DFT results

Task: estimate the r2SCAN with semicore states result for an O atom (bonded to 1 In, 1 Ga and 1 Zn at 1.82 to 2.11 Å) in low-density non-crystalline InGaZnO<sub>4</sub> (mass density 5.24 g/cm³) (quenched sample no. 8, free of defects) (remark: such values missed their lab check; a learned potential made the glass).
Answer: ¹⁷O quadrupolar coupling constant C_Q 4.42 MHz